Simulation summary

With rev-vdW-DF2, we obtain for the band of the torsion of CH3 bonded to N (mixed with the torsion of CH3 bonded to C; one mode per cell) at the reacting site after the step N-H* + Hf(NEtMe)4 → N-Hf(NEtMe)3* + HNEtMe on AlN(10-10), with one NH2 on each top Al and one H on each top N (0.9 nm² cell) (remark: the product may have lower forms; less sure, as it couples to atoms that were held) an ω_harm of 301 1/cm.